{"compound": "InB2N2P", "space_group": "#156", "method": "MACE-MPA-0 (machine-learned potential)", "remark": "doubtful: it relaxed to a cell whose proportions differ from the given one's by over 8%", "minimum optical phonon frequency ω_min at the Γ point (imaginary modes negative) [1/cm]": 112.4}
{"compound": "CoPt2Cu", "space_group": "#119", "method": "SevenNet-l3i5 (machine-learned potential)", "minimum optical phonon frequency ω_min at the Γ point (imaginary modes negative) [1/cm]": 104.7}
{"compound": "Pd4Bi3Sb", "space_group": "P-6m2", "method": "MACE-MPA-0 (machine-learned potential)", "minimum optical phonon frequency ω_min at the Γ point (imaginary modes negative) [1/cm]": 42.05}
{"compound": "PtCoSi4", "space_group": "#166", "method": "PET-OMat-S (machine-learned potential)", "minimum optical phonon frequency ω_min at the Γ point (imaginary modes negative) [1/cm]": 81.60}
{"compound": "marcasite-type FeP2", "method": "DFT-PBE", "minimum optical phonon frequency ω_min at the Γ point (imaginary modes negative) [1/cm]": 209.8}
{"compound": "CdSiCS", "space_group": "#156", "system": "-0.5% [0001] uniaxial strain", "method": "DFT-PBE", "minimum optical phonon frequency ω_min at the Γ point (imaginary modes negative) [1/cm]": 81.58}
{"compound": "Ti3Pt3Ga2B", "space_group": "Amm2", "method": "PET-OMat-S (machine-learned potential)", "minimum optical phonon frequency ω_min at the Γ point (imaginary modes negative) [1/cm]": 19.41}
{"compound": "Sc2V2GeSi", "space_group": "#99", "method": "PET-OMat-S (machine-learned potential)", "minimum optical phonon frequency ω_min at the Γ point (imaginary modes negative) [1/cm]": 132.7}
{"compound": "Si5C3", "space_group": "#215", "method": "DFT-PBEsol", "minimum optical phonon frequency ω_min at the Γ point (imaginary modes negative) [1/cm]": 239.5}
{"compound": "Pb2CaFeO4", "space_group": "#47", "method": "SevenNet-0 (machine-learned potential)", "minimum optical phonon frequency ω_min at the Γ point (imaginary modes negative) [1/cm]": -221.7}
{"compound": "beta-LiAl", "system": "biaxial ε_∥ = +2%, (111) plane", "method": "DFT-PBEsol", "minimum optical phonon frequency ω_min at the Γ point (imaginary modes negative) [1/cm]": 250.1}
{"compound": "Ta3MnS6", "space_group": "#193", "method": "MACE-MPA-0 (machine-learned potential)", "minimum optical phonon frequency ω_min at the Γ point (imaginary modes negative) [1/cm]": 41.19}